First-principles data

formula & system & method & remark & result \\
\hline
bilayer of one H-WTe$_{2}$ layer on one polar CuInP$_{2}$S$_{6}$ layer & √3×√3 on 1×1 cells, rotated by 30°, the polar layer strained to fit, the polar layer's dipole away from H-WTe2, which lies on its side without the Cu & rev-vdW-DF2 with spin-orbit coupling & not checked against measurements; rough, as the gap is nearly or fully closed & valence band offset (H-WTe2's edge minus the polar layer's) 1.529 eV; valence band edge of H-WTe2 relative to the vacuum below the polar layer -4.474 eV; conduction band edge of H-WTe2 relative to the vacuum below the polar layer -3.629 eV \\
HfS$_{2}$ monolayer on a polar CuInP$_{2}$Se$_{6}$ monolayer & √3×√3 HfS$_{2}$ on the Cu-free side of the 1×1 polar layer, rotated 30°, polar layer strained to match and polarized away from the interface & HSE06 on r2SCAN+rVV10 geometries & not checked against measurements & VBO (HfS$_{2}$ − polar layer) -0.783 eV; valence band edge E$_{v}$ of HfS$_{2}$ referenced to the vacuum level beneath the polar layer -6.634 eV; conduction band edge difference (HfS$_{2}$ minus polar layer) -0.841 eV; HfS$_{2}$ CBM referenced to the vacuum level on the polar-layer side -4.543 eV \\